Calculated properties

Ir [Fm-3m], under uniaxial strain perpendicular to (110), in-plane lattice parameters fixed by r²SCAN → length of the most stretched Ir–Ir bond at 0% tensile strain 2.718 Å, length of the most stretched Ir–Ir bond at 1.2% tensile strain 2.750 Å, length of the most stretched Ir–Ir bond at 3% tensile strain 2.799 Å, length of the most stretched Ir–Ir bond at 6% tensile strain 2.881 Å, length of the most stretched Ir–Ir bond at 9% tensile strain 2.962 Å
amorphous In-Ga-Zn-O (In:Ga:Zn = 3:1:1), In atom (bonded to 5 O; 3.11 Å from the defect) at interstitial H (charge +1; as a hydroxyl; nearest metals Zn at 2.4 Å, In at 2.6 Å, Ga at 2.7 Å, In at 3.1 Å and In at 3.1 Å) by r²SCAN (remark: such values missed their lab check, which had only other elements; a learned potential made the glass) → ¹¹⁵In quadrupolar coupling constant C_Q 283 MHz, EFG tensor asymmetry 0.79
low-density a-InGaZnO$_4$ (ρ = 4.75 g/cm³), Ga atom (with a share of the trapped electrons; neighbours O at 1.94, 1.97 and 1.98 Å; nearest metal Zn at 2.55 Å; 1.5 Å from the defect) at an O vacancy (charge 0; the missing O was bonded to 1 Ga and 2 Zn; nearest metals Ga at 1.5 Å, Zn at 1.7 Å, Zn at 2.8 Å, In at 3.1 Å and Ga at 3.6 Å) by HSE06 on r2SCAN geometries (remark: such values missed their lab check; a learned potential made the glass) → ⁷¹Ga C_Q -26.8 MHz, EFG tensor asymmetry 0.58
MoO on Mo(110) with 10.7 preadsorbed O atoms per nm², in-plane cell area 1.12 nm² by rev-vdW-DF2 (remark: this method missed its lab check on clean surfaces; the layer rearranges into a higher form than its reference, and a lower one may exist; an adsorbed state may be short-lived; the layer has a lower arrangement that the search missed) → E$_f$ [reference phases: Mo(s), H$_2$O(g), H$_2$(g)] 0.73 eV, change in adsorbate binding energy from the clean surface (positive = weakened, negative = strengthened) 0.97 eV
the aqueous cleavage of the Si-N bond of Si(NH2)3-NHSiH3 (a cluster model of silicon nitride) by HCl, 3 further explicit waters, etchant at 1 mol/L, its parts already together, associative path by ωB97M-V/C-PCM//B3LYP-D4 (remark: this method missed its lab check; the change with temperature is unreliable; probably overstates the barrier, as another protonated group would leave first; ωB97M-V's Si-N barriers are far below those from measured etch rates) → log10 of the Eyring rate constant per bond (s⁻¹) at 80 °C and 1 M preassociated etchant -9.0
HfCp2Cl2 adsorbed on bare θ-TaN(0001), ending in Ta, associative (non-dissociative) adsorption at 1.12 nm⁻² by vdW-DF2 (remark: the same calculation in r2SCAN+rVV10 missed its lab check; partly dissociated, with a bond stretched by over 18%; the surface is metastable, as it has a lower form; at best metastable, as a reacted form is lower in r2SCAN+rVV10) → ΔE$_{ads}$ (negative means binding) -1.31 eV
SiO$_2$ glass of ordinary density modelled by the bond-switching method, one CH4 molecule, at the transition state in the bottleneck of one simulation cell, within a ring of 7 Si and 7 O, centered 2.23 Å from the nearest atom of the unperturbed glass, shortest contact H···O 1.95 Å by r2SCAN+rVV10 (remark: the glass is a bond-switching model) → rigid-host harmonic ω$_{max}$ of the guest 3400 cm⁻¹, 2nd highest harmonic eigenfrequency of the guest with the glass immobilised 3290 cm⁻¹, harmonic vibrational frequency of the guest's 3rd highest mode with the glass atoms frozen 3210 cm⁻¹, 4th highest harmonic vibrational wavenumber of the guest in the rigid glass 3100 cm⁻¹, 5th highest harmonic vibrational wavenumber of the guest in the rigid glass 1620 cm⁻¹, 6th highest harmonic vibrational wavenumber of the guest in the rigid glass 1560 cm⁻¹
amorphous In-Ga-Zn oxide (In:Ga:Zn = 1:2:1), Ga atom (bonded to 5 O at 1.86 to 2.09 Å), defect-free, quenched sample 1 by r2SCAN with semicore states (remark: such values missed their lab check; a learned potential made the glass) → ⁷¹Ga C_Q 25.6 MHz
sphalerite zinc selenide, boron substitutional on zinc, 1E20 defects/cc, defect charge +1, free-carrier scattering off by PBEsol (partly with r2SCAN force constants) + T-matrix and Boltzmann transport (remark: the same calculation in r2SCAN missed its lab check on dopants that give free carriers; the defect's scattering is probably a little low) → lattice thermal conductivity κ$_L$ at room temperature for a boundary mean free path of 20 nm 3.27 W/(m K), lattice thermal conductivity κ$_L$ at room temperature for a boundary mean free path of 100 nm 6.23 W/(m K), lattice thermal conductivity κ$_L$ at room temperature for a boundary mean free path of 1000 nm 10.9 W/(m K)
tetragonal BaTiO3 [P4mm], Co on Ba's site by DD-RSH-CAM (remark: the perfect host is probably unstable at 0 K; less sure for a partly filled d or f shell; this method missed its lab check) → (+1/0) donor level above the valence band 1.48 eV, (+1/0) donor level below the conduction band 2.87 eV, (0/−1) acceptor level above the valence band 3.72 eV, (0/−1) acceptor level below the conduction band 0.63 eV
gas-phase dissociative electron attachment e⁻ + iPr → CMe2 + H⁻, parent molecule: isopropyl radical by PBE0-D3(BJ)//ωB97X-D3(BJ) (remark: not checked against measurements; a ground state's spin is unsure) → thermodynamic threshold (T = 0 K) 3.94 eV
amorphous In-Ga-Zn-O (In:Ga:Zn = 1:3:6), 21 Ga atoms, defect-free, melt-quenched sample 4 by r²SCAN (remark: such values missed their lab check; a learned potential made the glass) → mean absolute C_Q(⁷¹Ga) (all sites) 15.2 MHz, mean absolute ⁷¹Ga C_Q of the 16 GaO4 sites 15.6 MHz, mean absolute ⁷¹Ga C_Q of the 5 GaO5 sites 13.8 MHz
cubic Y$_2$O$_3$, S$_{O}$ defect by DD-RSH-CAM (remark: this charge state isn't settled) → nearest-neighbor S-O distance (charge state +6) 1.50 Å, magnitude of the S displacement from its lattice site for defect charge +6 2.39 Å, nearest-neighbor S-O distance (charge state +2) 1.67 Å, magnitude of the S displacement from its lattice site for defect charge +2 1.28 Å, nearest-neighbor S-Y distance (charge state 0) 2.48 Å, magnitude of the S displacement from its lattice site for defect charge 0 0.39 Å
SnO$_2$ (rutile, P4₂/mnm, clean (110) surface), ligand transfer O* + CCl4 → O-CCl3* + Cl*, which hands Cl to a top Sn atom (originally bonded to 5 O), surface area of 1.29 nm² per cell by r2SCAN+rVV10 (remark: sensitive to the slab's thickness; the saddle covers only part of the step; the saddle may be that of another motion) → QTAIM charge of the reacting Sn atom in the transition state 2.53 e, QTAIM charge of the reacting O atom in the transition state -1.25 e, QTAIM charge of the reacting C atom in the transition state 0.49 e, QTAIM charge of the reacting Cl atom in the transition state -0.63 e
4H-SiC, H$_{i}$-Ge$_{Si}$ associate, 4H host, nearly Cs-symmetric S = 1/2 center at the silicon k site, net charge 0 by r2SCAN on HSE06 geometries (remark: this charge is never the stable one) → spin population summed over all C atoms 0.36 electrons, spin population summed over all Ge atoms 0.00 electrons, spin population summed over all H atoms 0.47 electrons, spin population summed over all Si atoms 0.16 electrons
a-Si$_3$N$_4$ slab terminated by NH$_2$ (4.3 nm⁻²) and NH (4.3 nm⁻²), reaction N-H* + WCl5 → N-WCl4* + HCl, A = 1.16 nm² per cell by rev-vdW-DF2//r2SCAN+rVV10 (remark: r2SCAN+rVV10 missed its lab check on barriers; includes a surface proton's move; its edge-sharing tetrahedra may be unusually reactive; one patch of a glass that a learned potential made; other bonds change too; the slab has a lower form) → E$_a$ from the adsorbed state 0.77 eV
gaseous Mo(CO)3, name: tricarbonylmolybdenum by B2GP-PLYP-D3(BJ)//ωB97X-D3(BJ) → vertical IP 8.45 eV
(110) MgO/BeO superlattice in the rock-salt structure, period of 5 + 1 cation planes, relaxed to zero stress, Pm by HSE06 on r2SCAN+rVV10 geometries (remark: not checked against measurements) → theoretical energy band gap 6.6 eV
gas-phase ion-pair formation e⁻ + Ge(hmds) → Ge⁻ + hmds⁺ (rearranged) + e⁻, hmds: bis(trimethylsilyl)amido by B2GP-PLYP-D3(BJ)//ωB97X-D3(BJ) (remark: not checked against measurements) → thermodynamic threshold (T = 0 K) 8.31 eV
polar Pca2₁ Hf$_{0.5}$Zr$_{0.5}$O$_2$ with cation-site fractions of 12.5% Sc and 12.5% Nb, 0 GPa, one Hf$_{12}$Zr$_{12}$Sc$_4$Nb$_4$O$_{64}$ quasirandom supercell, lowest of the unconstrained ferroelectric switching paths found, 32 formula units by LDA (remark: not checked against measurements) → switching barrier E$_b$ 48.5 meV per formula unit
incoming O atom adsorbed on Ru(0001) with 9.8 O per nm² already on the surface, in-plane cell area 1.02 nm² by rev-vdW-DF2 → d$_{min}$(O–Ru), adsorbate O to surface Ru 2.02 Å
clean Cu(111), reaction AlCl3 → AlCl2* + Cl*, A = 0.88 nm² per cell by rev-vdW-DF2//r2SCAN+rVV10 (remark: not checked against measurements) → energy of the adsorbed products relative to the separated reactants -1.11 eV
reaction of adsorbed cyclo[CH$_2$CH$_2$CHCHCH$_2$CHCHCH] with adsorbed O to adsorbed cyclo[CH$_2$CHCHCHCH$_2$CHCHCH] and OH on Rh(111) by harmonic transition-state theory on r2SCAN+rVV10//rev-vdW-DF2 (remark: the same calculation in rev-vdW-DF2 missed its lab check on barriers; a lower path, on which other bonds change too, may exist; the slab's lower magnetic state isn't used) → common logarithm of the rate constant of the forward reaction in s⁻¹ per site, at 200 °C and unit coverages 0.9, common logarithm of the rate constant of the forward reaction in s⁻¹ per site, at 300 °C and unit coverages 3.1, common logarithm of the rate constant of the forward reaction in s⁻¹ per site, at 400 °C and unit coverages 4.6, log10 of the reverse reaction rate per site in s⁻¹ at unit coverages and 300 °C 0.7
zinc-blende GaAs [F-43m], Ti on Ga's site by DD-RSH-CAM → nearest-neighbor Ti-As distance (charge state +1) 2.45 Å, magnitude of the Ti displacement from its lattice site for defect charge +1 0.11 Å, nearest-neighbor Ti-As distance (charge state 0) 2.50 Å, magnitude of the Ti displacement from its lattice site for defect charge 0 0.11 Å, nearest-neighbor Ti-As distance (charge state -1) 2.51 Å, magnitude of the Ti displacement from its lattice site for defect charge -1 0.04 Å